1. NiCdSe2 (R3m, rhombohedral), (11-20) surface, slab thickness = 6.1 Å: GGA-PBEsol net spin moment 0.1 μB/atom
2. titanium(II) oxide, thin (10-11)-oriented layer, t ≈ 7 Å, outermost O atoms replaced with N: GGA-PBEsol net spin moment 0.0 μB/atom